First-principles data

Calculations on an isolated Mn adatom on strained Rh(111) (in-plane εxx = εyy = −1.5%) with DFT (PBEsol) yield a shortest distance to an Rh atom at the transition state of the lowest-barrier hop of 2.38 Å, a height h at the TS of the most favorable hop, above the top atom of the clean surface of 1.94 Å, a q_Bader(TS), lowest-barrier hop of 0.64 e and an abs(ms) of the adatom from Hirshfeld partitioning, saddle point of the lowest-barrier hop of 4.23 μB.